Computed values

| Compound | System | Functional | Remark | Result |
|---|---|---|---|---|
| tetragonal P42/nmc ZrO2 with Ca and Ta substituting 6.25% and 12.5% of the cations, respectively | stress-free, one quasi-random Zr26Ta4Ca2O64 cell | r2SCAN+rVV10 | - | ECN of Ta 5.7; average length of bonds to Ta 2.002 angstrom; ECN of Zr 6.6; average length of bonds to Zr 2.149 angstrom; ECN of Ca 7.6; average length of bonds to Ca 2.338 angstrom |
| tetragonal P42/nmc HfO2 with Sr and Ta substituting 3.12% and 6.25% of the cations, respectively | stress-free, one quasi-random Hf29Ta2SrO64 cell | r2SCAN+rVV10 | the tetragonal cell is distorted, and is tetragonal only on average | ECN of Ta 5.7; average length of bonds to Ta 1.981 angstrom; ECN of Hf 6.8; average length of bonds to Hf 2.139 angstrom; ECN of Sr 8.0; average length of bonds to Sr 2.430 angstrom |